Computed values

compound & system & method & remark & mean Bader charge per cation in cation plane 7 [e] & mean Bader charge per cation in cation plane 8 [e] \\
\hline
short-circuited metal-insulator-metal stack (metal: Pt(111), insulator: wurtzite Al0.67Sc0.33N(0001)) & 8 cation planes thick, ordered alloy with zigzag chains of the rarer cation, fcc Pt strained to fit the film, abrupt single-domain model, polarized from bottom to top, with one N vacancy in the layer of cation plane 2 from the bottom, one per 55 Å², neutral cell, planes counted from the interface that the polarization points away from & r²SCAN+rVV10 & not checked against measurements & 2.23 & 2.19 \\